DFT results

orthorhombic strontium azide in Fddd by LDA => electronic part of the relative permittivity (ε_el) 3.18
monoclinic neodymium dititanate in P21 by PBE0 => electronic part of the relative permittivity (ε_el) 4.64
CaFeSi2O6 in C2/c by HSEsol => electronic part of the relative permittivity (ε_el) 3.06
distorted-rutile niobium dioxide in I41/a, r2SCAN+rVV10 optimized structure by r2SCAN => electronic part of the relative permittivity (ε_el) 9.88 [expt.: electronic permittivity = 7.4 (low-temperature tetragonal, along c, 298 K, IR reflectance oscillator fit)]